With r2SCAN+rVV10, we obtain for one Pb atom on free-standing monolayer 1T-PtS2 with two S vacancies, one in each face and as close as they can be (remark: not checked against measurements; the empty opening is metastable) a barrier to pass through the sheet from where it lands of 2.01 eV.

With RPBE-D3(0) on r2SCAN+rVV10 geometries, we obtain for atomic phosphorus (one atom) on a freestanding monolayer h-BN nanosheet with a single N-site vacancy (the relaxed defect's two sides differ, and one is called the upper) (remark: r2SCAN+rVV10 missed the one such barrier measured; only between two bound sites, not for getting free; leaving the opening costs more; partly strain, at r2SCAN+rVV10's lattice constant) a barrier to pass through the sheet from where it lands (from above) of 2.52 eV and a barrier to pass through the sheet from where it lands (from below) of 2.52 eV.

With rev-vdW-DF2 on r2SCAN+rVV10 geometries, we obtain for one iridium atom on free-standing graphene with a single carbon vacancy whose 3 rim atoms are replaced by nitrogen (remark: not checked against measurements; assumes that the spin changes freely; leaving the opening costs more) a barrier to pass through the sheet from where it lands of 2.00 eV.

With r2SCAN+rVV10, we obtain for one tin atom on free-standing graphene with a six-atom hole (one ring) whose 6 rim atoms each carry one hydrogen atom (remark: not checked against measurements) a barrier to pass through the sheet from where it lands of 1.73 eV.